{"compound": "UPdZn", "space_group": "P-62m", "method": "BEEF-vdW", "remark": "not the ground state", "density of states within about 0.2 eV of the Fermi energy [states/eV per atom]": 1.508, "spin polarization near EF [%]": 45.32, "max. atomic spin moment ms [Bohr magnetons]": 2.345}
{"compound": "scandium gallium aluminum nitride ScGaAl2N4", "space_group": "Cm", "method": "r2SCAN meta-GGA", "electron band mass [m0]": 0.30}
{"compound": "calcium tantalum oxide Ca2Ta3O8", "space_group": "C2/m", "method": "HSE06 hybrid DFT", "computed bandgap energy [eV]": 0.00}
{"compound": "H4MnO2Cl2", "space_group": "C2/m", "method": "DFT-LDA", "remark": "not the ground state", "max. atomic spin moment ms [Bohr magnetons]": 4.331}
{"compound": "LaCrH6", "space_group": "R-3m", "method": "r2SCAN meta-GGA", "remark": "not the ground state", "computed bandgap energy [eV]": 1.19}
{"compound": "Cs4Mg2Cd2BiSb3", "space_group": "Fmm2", "system": "pressure: 1.5 GPa", "method": "HSE06 hybrid DFT", "V/N [Å³/atom]": 34.9}
{"compound": "elemental bismuth-I", "system": "+0.75% [11-20] uniaxial strain", "method": "r2SCAN meta-GGA", "remark": "doubtful: the k-mesh, or the interpolation on it, may be too coarse", "density of states within about 0.2 eV of the Fermi energy [states/eV per atom]": 0.071}
{"compound": "scandium cobalt nickel germanide ScCoNiGe2", "space_group": "I-4m2", "method": "r2SCAN meta-GGA", "magnetic moment per atom [μB/atom]": 0.25}